Pt$_{2}$W in Immm / r²SCAN / phonon-limited resistivity at 300 K along the most conductive direction (r2SCAN) 9.26 μΩ·cm / r2SCAN electrical resistivity anisotropy ratio (max/min) 3.96 / phonon contribution to the resistivity at 77 K (Ziman formula, r2SCAN meta-GGA) 2.89 μΩ·cm / temperature coefficient of the phonon-limited resistivity at 300 K in r2SCAN 0.352 % per K / Drude mean free time of electrons at 300 K from the r2SCAN functional 8.2 fs / ħω_p (r²SCAN) 6.09 eV
SnSc$_{3}$N in Pm-3m / r²SCAN / phonon-limited resistivity at 300 K along the most conductive direction (r2SCAN) 33.52 μΩ·cm / r2SCAN electrical resistivity anisotropy ratio (max/min) 1.00 / phonon contribution to the resistivity at 77 K (Ziman formula, r2SCAN meta-GGA) 3.80 μΩ·cm / temperature coefficient of the phonon-limited resistivity at 300 K in r2SCAN 0.395 % per K / Drude mean free time of electrons at 300 K from the r2SCAN functional 10.6 fs / ħω_p (r²SCAN) 3.71 eV
TiRhSi in Pnma / r²SCAN / phonon-limited resistivity at 300 K along the most conductive direction (r2SCAN) 93.56 μΩ·cm / r2SCAN electrical resistivity anisotropy ratio (max/min) 1.67 / phonon contribution to the resistivity at 77 K (Ziman formula, r2SCAN meta-GGA) 15.53 μΩ·cm / phonon-limited temperature coefficient of resistivity α (300 K) 0.376 % per K / Drude mean free time of electrons at 300 K from the r2SCAN functional 5.8 fs / ħω_p (r²SCAN) 2.72 eV
NbZrB$_{3}$ in Cmcm / r²SCAN / phonon-limited resistivity at 300 K along the most conductive direction (r2SCAN) 8.27 μΩ·cm
SrLaSi4 in I-4m2 / r²SCAN / phonon-limited resistivity at 300 K along the most conductive direction (r2SCAN) 21.94 μΩ·cm / r2SCAN electrical resistivity anisotropy ratio (max/min) 2.89 / phonon contribution to the resistivity at 77 K (Ziman formula, r2SCAN meta-GGA) 3.61 μΩ·cm / temperature coefficient of the phonon-limited resistivity at 300 K in r2SCAN 0.381 % per K / Drude mean free time of electrons at 300 K from the r2SCAN functional 10.5 fs / ħω_p (r²SCAN) 4.07 eV